| Compound | Symmetry | System | Functional | Result |
|---|---|---|---|---|
| Ba2Rh3Sn5 | Ibam, #72 | - | r2SCAN meta-GGA | Ba 5d projected DOS at the Fermi level (states/eV per Ba atom) 0.46; Rh 4d projected DOS at the Fermi level (states/eV per Rh atom) 0.70; Sn 5s projected DOS at the Fermi level (states/eV per Sn atom) 0.041; Sn 5p projected DOS at the Fermi level (states/eV per Sn atom) 0.41 |
| Ti3Au4Al | I4/mmm, #139 | - | r2SCAN meta-GGA | absorption cross section per unit volume of a small sphere in water from 400 to 700 nm 18 μm²/μm³; absorption cross section per unit volume of a small sphere in water from 700 to 1350 nm 5.4 μm²/μm³ |
| RbKTi4(PO4)6 | R-3, #148 | - | r2SCAN shifted to the HSE06 gap | absorption threshold for vertical transitions at α = 1 μm⁻¹ 4.60 eV; calculated offset of the absorption onset above the band gap 0.10 eV; absorption threshold for vertical transitions at α = 10 μm⁻¹ 4.71 eV; direct-transition absorption coefficient α(589 nm) 0.00 per μm; limiting efficiency of a 0.5-micrometre-thick solar cell based on the direct absorption spectrum 0.0 % |
| Gd4Zr3O12 | P-1, #2 | - | HSE06 hybrid DFT | calculated minimum direct band gap 5.68 eV |
| Zr3Co2Ir | Cmmm, #65 | - | r2SCAN meta-GGA | reflectance at a wavelength of 450 nm 48 %; reflectance at a wavelength of 550 nm 47 %; reflectance at a wavelength of 633 nm 47 %; reflectance at a wavelength of 650 nm 47 % |
| LiGdCu2F8 | I222, #23 | - | r2SCAN meta-GGA | VB effective density of states at 300 K 7.6e+20 cm^-3; splitting between the top valence band and the next same-spin band 0.01 eV; energy spacing ΔE between the α- and β-spin valence-band tops 0.63 eV |
| La2Co3Si5 | Ibam | - | r2SCAN meta-GGA | average La Bader charge 1.46 e; average Co Bader charge -0.60 e; average Si Bader charge -0.23 e |
| La2Ni3Ga6 | P-62m, #189 | - | r2SCAN meta-GGA | g(EF) 0.52 per eV per atom |
| MnNiRhPt | Pmmm, #47 | - | r2SCAN meta-GGA | G 97.2 GPa; Young's modulus 251 GPa; Poisson ratio (ν) 0.29; calculated density 12.7 g/cm^3; bulk modulus 201 GPa; universal elastic anisotropy (AU) 0.79 |
| Rb2Mg(CO3)2 | R-3m, #166 | - | r2SCAN meta-GGA | pressure coefficient of the band gap dE_g/dP 11.7 meV/GPa; calculated volumetric deformation potential of the energy gap -0.54 eV; calculated aV (lowest direct gap) -0.54 eV; bulk modulus 45.9 GPa |
| Ni2PtAu | P4/nmm, #129 | - | r2SCAN meta-GGA | absorption cross section per unit volume of a small sphere in water from 400 to 700 nm 17 μm²/μm³; absorption cross section per unit volume of a small sphere in water from 700 to 1350 nm 3.4 μm²/μm³ |
| SrY3Mg4 | P4/mmm, #123 | - | r2SCAN meta-GGA | reflectance at a wavelength of 450 nm 51 %; reflectance at a wavelength of 550 nm 52 %; reflectance at a wavelength of 633 nm 55 %; reflectance at a wavelength of 650 nm 55 % |
| K2PdTe2 | Immm, #71 | - | r2SCAN+rVV10 | elastic stiffness C44 13.5 GPa; elastic stiffness C55 2.7 GPa; elastic stiffness C66 18.1 GPa |
| Mg2Nb2MoO8 | C2/c, #15 | - | r2SCAN+U | main component Vzz of the EFG tensor at Mg 1.77 ×10²¹ V/m²; Mg quadrupolar asymmetry parameter ηQ 0.73; abs(CQ) for Mg 8.50 MHz; highest pure quadrupole resonance frequency of magnesium 2.35 MHz; main component Vzz of the EFG tensor at Nb -5.41 ×10²¹ V/m²; Nb quadrupolar asymmetry parameter ηQ 0.43 |
| Sc6Sn2Sb | P-62m, #189 | Sb-121 Mossbauer data | r2SCAN meta-GGA | Sb isomer shift relative to InSb 1.96 mm/s; nuclear quadrupole coupling constant of antimony 4.47 mm/s; main component Vzz of the EFG tensor at Sb -10.2 ×10²¹ V/m²; Sb quadrupolar asymmetry parameter ηQ 0.00 |
| Ag2MnInS4 | I-4 | - | r2SCAN meta-GGA | V/N 23.1 Å³/atom |